SrPd2GaSn in #129 was studied in r2SCAN, where its tin 5s occupation number per atom equals 1.5, its tin 5s band centre (filled states only, Fermi level at zero) equals -7.60 eV, its tin 5p occupation number per atom equals 3.0 and its tin 5p band centre (filled states only, Fermi level at zero) equals -2.69 eV.
PbAsO2Cl in #19 was studied in r2SCAN shifted to the HSE06 gap + spin-orbit coupling, where its threshold energy for direct absorption of 1 per micrometer equals 4.00 eV, its calculated offset of the absorption onset above the band gap equals 0.08 eV, its threshold energy for direct absorption of 10 per micrometer equals 4.26 eV, its absorption coefficient at 589 nm from direct transitions equals 0.00 per μm and its η_max of an ideal 0.5 μm thick solar cell (direct transitions only) equals 0.0 %.
TiSn7O16 in #71 was studied in r2SCAN, where its energy spacing of the two uppermost valence bands equals 0.50 eV.
Within r2SCAN, BaYON in Pca21 is found to have a nearest-neighbour Y–O distance of 2.24 Å, a nearest-neighbour Y–N distance of 2.27 Å and a nearest-neighbour Ba–N distance of 2.60 Å.
Within r2SCAN, Sr3SnRuO7 in #107 is found to have a stiffness matrix element C11 of 289 GPa, a stiffness matrix element C12 of 61.6 GPa, a stiffness matrix element C13 of 91.3 GPa, a stiffness matrix element C33 of 263 GPa, a stiffness matrix element C44 of 70.3 GPa and a stiffness matrix element C66 of 67.8 GPa.
PtCu7 in Fm-3m was studied in r2SCAN, where its 400–700 nm absorption cross section per volume of a sphere in water in the small-particle limit equals 21 μm²/μm³ and its 700–1350 nm absorption cross section per volume of a sphere in water in the small-particle limit equals 3.3 μm²/μm³.
Within r2SCAN+rVV10, LiInSn2Cl6 in #146 is found to have an indium 5s occupation number per atom of 1.9, an indium 5s band centre (filled states only, valence band top at zero) of -2.63 eV, an indium 5p occupation number per atom of 0.8, a tin 5s occupation number per atom of 1.9, a tin 5s band centre (filled states only, valence band top at zero) of -4.93 eV and a tin 5p occupation number per atom of 1.4.
MgZr3Rh2 in #99 was studied in r2SCAN, where its interband contribution to ε2 at 0.5 eV equals 100, its interband contribution to ε2 at 0.75 eV equals 63, its interband contribution to ε2 at 1 eV equals 40, its interband contribution to ε2 at 1.25 eV equals 27, its interband contribution to ε2 at 1.5 eV equals 26 and its interband contribution to ε2 at 2 eV equals 21.
K2SBr6 in #225 was studied in r2SCAN+rVV10, where its potassium 3p occupation number per atom equals 6.0, its potassium 3p band centre (filled states only, valence band top at zero) equals -12.37 eV, its sulfur 3p occupation number per atom equals 3.4, its bromine 4p occupation number per atom equals 5.3 and its bromine 4p band centre (filled states only, valence band top at zero) equals -1.51 eV.
Within r2SCAN, La3MoC3 in #63 is found to have an intensity reflection coefficient at 450 nm of 42 %, an intensity reflection coefficient at 550 nm of 44 %, an intensity reflection coefficient at 633 nm of 42 % and an intensity reflection coefficient at 650 nm of 42 %.
Within r2SCAN, Co6ZnIn5 in #65 is found to have a nearest-neighbour Co–Zn distance of 2.62 Å and a nearest-neighbour Co–In distance of 2.63 Å.
Within r2SCAN, CaNi2Cu10 in #69 is found to have an intensity reflection coefficient at 450 nm of 57 %, an intensity reflection coefficient at 550 nm of 62 %, an intensity reflection coefficient at 633 nm of 65 % and an intensity reflection coefficient at 650 nm of 66 %.
TiMnRhSi in F-43m was studied in r2SCAN shifted to the HSE06 gap, where its absorption coefficient at 589 nm from direct transitions equals 7.8 per μm and its η_max of an ideal 0.5 μm thick solar cell (direct transitions only) equals 19.1 %.
Within r2SCAN+rVV10 shifted to the HSE06 gap, RbPbRhCl6 in #149 is found to have a refractive index n (λ → ∞) of 1.86, a high-frequency dielectric constant ε∞ of 3.46, a refractive index n (λ = 589 nm) of 1.92, a long-wavelength birefringence of 0.061, a birefringence at a wavelength of 589 nm of 0.070 and an Abbe's number of 20.
CsRb2Al3F12 in #166 was studied in r2SCAN, where its nearest-neighbour Al–F distance equals 1.74 Å, its nearest-neighbour Cs–F distance equals 2.82 Å and its nearest-neighbour Rb–F distance equals 2.82 Å.
Within r2SCAN, MnFeGa in #194 is found to have a normalized volume derivative of the magnetic moment, (V/M)(dM/dV) of 0.36 and a K of 145 GPa.